Calculated properties

With r²SCAN, we obtain for HfHoN2 (P4/mmm, no. 123) an E_f of -1.94 eV atom⁻¹.

With r²SCAN, we obtain for MgWO4·2H2O (P2_1/c, no. 14) a volume per atom of 11.5 A^3/atom.

Calculations on Si: the Si(001) surface with 1 N, 1 O and 1 Si added, structure 6b627e with PBEsol yield an energy relative to the initial configuration of 0.39 eV.

Calculations on the Si(111) surface with 2/3 ML CH3 and 1/3 ML Br with GGA-PBEsol (remark: counted from the hydrogen-terminated face) yield a surface stress change of -0.168 N/m.